Simulation summary

Crystal & Case & Theory & Remark & Quadrupole coupling C_Q of ¹⁷O [MHz] & Field-gradient asymmetry η \\
\hline
low-density a-InGaZnO$_4$ model with ρ = 5.24 g·cm⁻³ & O atom (bonded to 2 Ga and 1 Zn at 1.83 to 1.95 Å), no defects, quench #3 & r²SCAN & such values missed their lab check; a learned potential made the glass & 3.85 & 0.65 \\